Formula & Symmetry & Functional & Remark & Result \\
\hline
Zr-In-Sn compound Zr$_2$InSn & #123 & HSE06 & without LO-TO splitting & top optical phonon 200 cm-1 \\
ordered Mg$_{0.25}$Hg$_{0.75}$S & #12 & PBEsol & - & volume 20.7 Å³/atom \\
Mg-Rh-Pt-Au compound MgRhPtAu & #47 & PBEsol & - & bulk modulus 180 GPa \\
InGa4As5 & Imm2 & PBEsol & - & elastic Debye temperature 309.0 K \\